Simulation summary

Formula & Symmetry & Theory & Bulk modulus [GPa] \\
\hline
SrGeSe2 & Pmc21 & r2SCAN+rVV10 & 43 \\
ScV3O9 & C2/c & r²SCAN & 34 \\
TiTaTe4 & P-3m1 & r2SCAN+rVV10 & 33 \\
Fe2(C2O4)(HPO4)2·2H2O & P-1 & r2SCAN+U+rVV10 & 43 \\
Rb2Mn3O4 & C2/c & r2SCAN+U & 52 \\
Hf5Ge3 & P63/mcm & GGA-PBEsol & 143 \\
LaRuSi2 & P21/m & r²SCAN & 125 \\
SrGa4O7 & C2/c & r²SCAN & 102 \\
Ca2IrO5 & Pnma & r2SCAN+rVV10 & 98 \\
AlSiCN & Pmn21 & r²SCAN & 218 \\
Cs2LiSbCl6 & Fm-3m & r²SCAN & 23 \\
Y2SiS & R-3m & r2SCAN+rVV10 & 77 \\